CsCa$_{4}$Bi$_{3}$ [P4/mmm]; hybrid DFT (HSE06); theoretical E$_{gap}$: 0.59 eV
Ag$_{2}$PtBr$_{5}$ [P$\bar{1}$]; hybrid DFT (HSE06); theoretical E$_{gap}$: 1.23 eV
BeSiP$_{2}$ [Pna2$_{1}$]; hybrid DFT (HSE06); theoretical E$_{gap}$: 1.88 eV
Na$_{2}$La$_{3}$O(BO$_{3}$)$_{3}$ [Cm]; DFT (r2SCAN); theoretical E$_{gap}$: 4.04 eV
Y3RhAl5 [P-62m]; DFT (r2SCAN); theoretical E$_{gap}$: 0.00 eV
Ta$_{3}$Ni [Pm$\bar{3}$n]; DFT (PBE); theoretical E$_{gap}$: 0.00 eV
Be$_{4}$ReN$_{5}$ [I$\bar{4}$]; hybrid DFT (HSE06); theoretical E$_{gap}$: 3.16 eV
Mn$_{4}$As$_{2}$Te [R$\bar{3}$m]; hybrid DFT (HSE06); theoretical E$_{gap}$: 1.18 eV